First-principles data

## a-Si3N4 with 4.3 NH2/nm² and 4.3 NH/nm², surface N atom (bonded to 3 Si; 3.2 Å below the surface's top heavy atom)
r2SCAN on r2SCAN+rVV10 geometries results
remark: one small patch, and a learned potential made the glass; the surface is metastable, as it has a lower form
Bader charge of N (ground state): -2.30 e
Bader charge of N (with the core hole, counting its charge): -1.72 e

## hydroxylated α-cristobalite SiO2(101) (single silanols, 4.9 OH/nm²), N atom (in C10H24MoN3; bonded to C and Mo; accepting an H bond from O; one of 2 alike) of the adsorbed product of the step O-H* + Mo(NtBu)2(NMe2)2 → O-Mo(NtBu)2(NMe2)* + HNMe2, coverage 0.61 × 10¹⁴ cm⁻²
r2SCAN on r2SCAN+rVV10 geometries results
remark: the product may have lower forms
Bader charge of N (ground state): -1.14 e
Bader charge of N (with the core hole, counting its charge): -1.08 e
adsorbate's gain of Bader electrons with the core hole (which overstates the charge transfer): 0.18

## clean (10-10) surface of AlN, surface N atom (bonded to 3 Al, and to Mg of the adsorbate; 0.1 Å above the adsorbate-free surface's top heavy atom; one of 2 alike) beside intact adsorbed MgCp2, coverage 1.08 × 10¹⁴ cm⁻²
r2SCAN on r2SCAN+rVV10 geometries results
remark: partly dissociated, with a bond stretched by over 18%
Bader charge of N (ground state): -2.37 e
Bader charge of N (with the core hole, counting its charge): -1.75 e

## cubic boron nitride, V_N center, charge +3, atom: N with 4 B at 1.46 to 1.64 Å, 2.5 Å from the defect
r²SCAN results
Bader charge of N (ground state): -2.19 e
change in the Bader charge of N (from the perfect crystal): 0.00 e

## metal-insulator-metal stack (amorphous HfO2, TiN(001) electrodes, O excess of 5.2 atoms/nm²), N atom (bonded to 1 Si at 1.74 Å and 3 Ti at 2.03 to 2.11 Å; bonded to the added Si; in the electrode's outer plane) at Si on Ti's site (0.9 Å outside the electrode's outer plane) in a stack
r²SCAN results
remark: one small model of the interface; the stack has a lower, rebuilt form; includes a wider rearrangement of the stack; atoms move off their sites
Bader charge of N (ground state): -1.90 e

## clean (100) surface of TiN, N atom (in C6H18N3Sn; bonded to 2 C and Sn) of reacted Sn(NMe2)4 (split into C6H18N3Sn (on Ti) and C2H6N (on Ti)), coverage 0.86 × 10¹⁴ cm⁻²
r2SCAN on r2SCAN+rVV10 geometries results
remark: other products may be lower
Bader charge of N (ground state): -1.30 e

## clean Cu(111) surface, N atom (in C2H6N; bonded to 2 C, and to 2 Cu of the surface) of the adsorbed product of the step SiMe3* → SiMe2* + Me* (earlier: SiMe3(NMe2) dissociates at its bond to NMe2), coverage 1.14 × 10¹⁴ cm⁻²
r2SCAN on r2SCAN+rVV10 geometries results
remark: the product may have lower forms
Bader charge of N (ground state): -1.15 e
Bader charge of N (with the core hole, counting its charge): -1.15 e
adsorbate's gain of Bader electrons with the core hole (which overstates the charge transfer): 0.67

## wurtzite GaN in P63mc, Sb on Ga's site, charge +2
r²SCAN results
Bader charge of N (mean over 4 atoms 2.0 Å from the defect's centre): -1.57 e
Bader charge of N (one atom 3.2 Å from the defect's centre): -1.62 e
Bader charge of Ga (mean over 3 atoms 3.2 Å from the defect's centre): 1.62 e
Bader charge of Ga (mean over 9 atoms 3.3 Å from the defect's centre): 1.62 e

## bare Ir(111), N atom (in C6H18N3Si; bonded to 2 C and Si) of reacted SiH(NMe2)3 (split into C6H18N3Si (on Ir) and H (on Ir)), coverage 0.98 per nm²
r2SCAN on r2SCAN+rVV10 geometries results
remark: other products may be lower; the hole is probably overscreened in this small cell
Bader charge of N (with the core hole, counting its charge): -1.31 e
adsorbate's gain of Bader electrons with the core hole (which overstates the charge transfer): 0.72

## bare C54-TiSi2(001), N atom (in C2H6N; bonded to 2 C, and to Si of the surface) of reacted Sn(NMe2)4 (split into C2H6NSn (on Si and Ti), 2 × C2H6N (on Ti) and C2H6N (on Si)), coverage 0.64 per nm²
r2SCAN on r2SCAN+rVV10 geometries results
remark: the thin slab distorts; the surface is metastable, as it has a lower form; other products may be lower
Bader charge of N (ground state): -1.56 e
Bader charge of N (with the core hole, counting its charge): -1.35 e
adsorbate's gain of Bader electrons with the core hole (which overstates the charge transfer): 0.48

## silicon (100) surface in the 2×1 reconstruction with one chlorine atom bonded to each dimer atom, N atom (in C8H24N4Zr; bonded to 2 C and Zr, and to Si of the surface) of reacted Zr(NMe2)4 (split into C6H18ClN3Zr (with Cl from the slab, with no bond to the surface) and C2H6N (on Si)), coverage 0.85 × 10¹⁴ cm⁻²
r2SCAN on r2SCAN+rVV10 geometries results
remark: other products may be lower
Bader charge of N (ground state): -1.49 e
Bader charge of N (with the core hole, counting its charge): -1.31 e
adsorbate's gain of Bader electrons with the core hole (which overstates the charge transfer): 0.24

## sinoite (disilicon dinitride oxide), N_O-V_O associate, charge +1, atom: N with 2 Si at 1.61 Å, part of the defect
r²SCAN results
Bader charge of N (ground state): -2.22 e
change in the Bader charge of N (from the perfect crystal): 0.09 e